Computed values

Q: What does r²SCAN molecular dynamics give for one impact of a neutral 25 eV Ar atom on bare anatase TiO2(101) (incident along the normal, aimed at a point 0.1 Å from the highest Ti atom, on a line that passes 1.58 Å from O at the top and 0.10 Å from Ti 0.9 Å below the top, slab at 0 K) (remark: not checked against measurements; one trajectory, not a mean)?
A: The final kinetic energy of the scattered Ar atom is 2.80 eV, the energy ratio E_1/E_0 of the scattered Ar projectile is 11.2 %, the exit angle of the scattered Ar from the surface normal is 33 ° and the scattering angle θ of reflected argon (from the direction of incidence) is 147 °.